Cr2O3 (R-3c), neutral Cr vacancy, 40-atom cell / DFT (PBEsol) / cell spin magnetic moment: 0.000 μ_B / largest local spin magnetic moment μ_spin: 2.171 μ_B
Al3Ag (R-3m) / PET-OMat-S (machine-learned potential) / formation energy per atom: -0.03 eV per atom
Mo2SSe2Te (P3m1), F_i×, 24-atom cell, from the pure elements / PET-MAD-S 1.6+D3(BJ) (machine-learned potential) / energy of formation: -1.17 eV
Ni (Fm-3m) / r2SCAN meta-GGA / magnetization M: 0.75 μ_B/atom; vs measured: saturation moment per atom = 0.6 μB (bulk value)
Al2GaInN4 (P-42m), Zn_Al, 25% Zn / DFT-LDA (remark: doubtful: the moment doesn't fit the electron count, so bands are partly filled on this k-mesh) / cell spin magnetic moment: 0.761 μ_B / largest local spin magnetic moment μ_spin: 0.180 μ_B
Cu4KAs2 (R-3m), Sn_As, 1 in 8 / DFT-LDA / N(E) within ~0.4 eV of E_F: 0.270 states/eV per atom
YTaO4 (yttrium orthotantalate) (C2/m), Hf_Ta, 16.7% Hf / DFT (PBE) / cell spin magnetic moment: 1.003 μ_B / largest local spin magnetic moment μ_spin: 0.376 μ_B
Ge4SSe3, P substituting for S in a sheet, 1 in 4 / HSE03 (remark: doubtful) / cell spin magnetic moment: 1 μ_B
MoW6 (C2/m), (110)-oriented surface, 8.7 Å film / DFT (PBEsol) / N(E) within ~0.2 eV of E_F: 0.783 states/eV per atom
ZnNa2S2 (Ibam) / DFT (PBEsol) / a: 6.355 angstrom / length of lattice vector b: 11.12 angstrom / lattice parameter c: 5.837 angstrom / density: 2.827 g cm⁻³ / mean nearest-neighbor separation: 2.514 angstrom / average distance d_avg from Zn to the 4 nearest atoms: 2.348 angstrom
Ga4PAs2Sb (R3m), Si substituting for As (site 2 of 2), 25% Si / DFT (PBEsol) / N(E) within ~0.4 eV of E_F: 0.127 states/eV per atom
Al5GaAs5P (Cm) / DFT-LDA / N(E) within ~0.4 eV of E_F: 0.277 states/eV per atom
TiHfS2Se2 (Pm) / PBE+D3(BJ) (remark: doubtful) / N(E) within ~0.2 eV of E_F: 0.129 states/eV per atom
FeCo2, (0001) film, about 12 Å thick ({111} on the underlying cubic axes), with Ir for the outermost Co / PW91 / vacuum work function: 5.25 eV
InScS3 (Cm) / HSE06 hybrid DFT / calculated electronic band gap: 2.04 eV
MgMn3C (Pm-3m) / r2SCAN meta-GGA (remark: doubtful) / G_H: 84.52 GPa / E_VRH: 191.5 GPa / single-crystal elastic constant C11: 207.6 GPa / single-crystal elastic constant C12: 26.62 GPa / single-crystal elastic constant C44: 80.76 GPa / isotropic Poisson ratio (VRH): 0.133
TaSnS2 (P63/mmc), (11-20) surface, 6.6 Å film / DFT (PBEsol) / mean nearest-neighbor separation: 2.483 angstrom / distance between the top and bottom atomic planes of the slab: 5.059 angstrom / smallest interatomic separation: 2.351 angstrom
In2GaAs3 (P3m1), Pb substituting for Ga (site 1 of 2), 1 in 6 / SevenNet-0 (machine-learned potential) / ΔE_sub: 0.70 eV
ZrTiS4 (P-3m1) / r2SCAN+rVV10 / calculated largest gap near E_F: 0.512 eV / calculated energy gap between occupied and unoccupied states: 0.512 eV
HfSnO4 (P-421m) / DFT (PBE) / atomic volume: 12.7 Å3/atom
SnAsSe3 (R-3), sheet, 1 layer / rev-vdW-DF2 / formation energy per atom: -0.07 eV per atom
MoW (Cmme), (110)-oriented surface, 6.4 Å film / DFT-LDA / N(E) within ~0.2 eV of E_F: 1.016 states/eV per atom
SiO2 (silicon dioxide) (C2/c), N_O (site 3 of 3), 12.5% N / DFT (PBEsol) / cell spin magnetic moment: 1 μ_B / largest local spin magnetic moment μ_spin: 0.530 μ_B
TiSiO4 (Cmmm) / MACE-MPA-0+D3(BJ) (machine-learned potential) / G_H: 158.1 GPa / E_VRH: 395.0 GPa / isotropic Poisson ratio (VRH): 0.249 / longitudinal wave velocity of the polycrystalline aggregate: 10.54 km s⁻¹ / shear sound speed (polycrystalline): 6.094 km s⁻¹ / Debye temperature Θ_D from the average sound velocity: 964.8 K